WC predicts that a free-standing 2D crystal of Mo4S6TeSe (remark: doubtful: it includes the strain energy of another functional's geometry) has an E_mix (reference: Mo2S3Se and Mo2S3Te sheets of the same type) of -1.954 meV per atom.